{"formula": "ZrO2", "sg": "Pnma", "xc": "r²SCAN", "Froehlich coupling parameter of the electron polaron": 3.42, "electron polaron binding energy Ep [meV]": 298, "hole Fröhlich coupling constant": 3.01, "hole-polaron binding energy Eb [meV]": 262, "hole effective mass including the polaron correction [m_e]": 4.3, "effective longitudinal optical phonon frequency [meV]": 83}
{"formula": "Bi₂TeS₂", "sg": "R3m", "xc": "r2SCAN+rVV10 and r2SCAN", "Froehlich coupling parameter of the electron polaron": 0.612, "electron polaron binding energy Ep [meV]": 15, "electron polaron effective mass [m_e]": 0.29, "effective longitudinal optical phonon frequency [meV]": 24}
{"formula": "LuBi₂O₄I", "sg": "P4/mmm", "xc": "r²SCAN", "Froehlich coupling parameter of the electron polaron": 1.21, "electron polaron binding energy Ep [meV]": 50, "electron polaron effective mass [m_e]": 0.29, "effective longitudinal optical phonon frequency [meV]": 41}
{"formula": "Bi₃SbO₇", "sg": "P1̄", "xc": "r²SCAN", "Froehlich coupling parameter of the electron polaron": 2.54, "electron polaron binding energy Ep [meV]": 128, "electron polaron effective mass [m_e]": 1.3, "hole Fröhlich coupling constant": 4.44, "hole-polaron binding energy Eb [meV]": 232, "hole effective mass including the polaron correction [m_e]": 7.4}
{"formula": "Zn3V2O8", "sg": "C2/c", "xc": "r²SCAN", "Froehlich coupling parameter of the electron polaron": 4.92, "electron polaron binding energy Ep [meV]": 283, "electron polaron effective mass [m_e]": 14, "hole Fröhlich coupling constant": 4.62, "hole-polaron binding energy Eb [meV]": 263, "effective longitudinal optical phonon frequency [meV]": 54}
{"formula": "Cd₂SeS", "sg": "P3m1", "xc": "r2SCAN+rVV10 and r2SCAN", "Froehlich coupling parameter of the electron polaron": 0.459, "electron polaron binding energy Ep [meV]": 14, "electron polaron effective mass [m_e]": 0.14, "hole Fröhlich coupling constant": 1.13, "hole-polaron binding energy Eb [meV]": 36, "hole effective mass including the polaron correction [m_e]": 1.2}
{"formula": "AgMgVO₄", "sg": "I4̄", "xc": "r²SCAN", "Froehlich coupling parameter of the electron polaron": 4.33, "electron polaron binding energy Ep [meV]": 221, "electron polaron effective mass [m_e]": 7.7, "effective longitudinal optical phonon frequency [meV]": 48}
{"formula": "BaSrZn₂O₂Te₂", "sg": "P3m1", "xc": "r²SCAN", "Froehlich coupling parameter of the electron polaron": 0.940, "electron polaron binding energy Ep [meV]": 30, "electron polaron effective mass [m_e]": 0.25, "hole Fröhlich coupling constant": 1.69, "hole-polaron binding energy Eb [meV]": 55, "hole effective mass including the polaron correction [m_e]": 1.1}